Simulation summary

Task: estimate the DFT-HSE06 result for O<sub>i</sub>–Ti<sub>Hf</sub> in ferroelectric orthorhombic HfO<sub>2</sub>.
Answer: magnetic moment (q = +2) 0 μ_B, magnetic moment (q = 0) 0 μ_B, magnetic moment (q = -2) 0 μ_B, magnetic moment (q = -3) 1 μ_B and magnetic moment (q = -4) 2 μ_B

Task: estimate the DFT-HSE06 result for Be on Si's site next to Mg on Si's site in 4H-SiC in P63mc.
Answer: magnetic moment (q = 0) 2 μ_B and magnetic moment (q = -3) 1 μ_B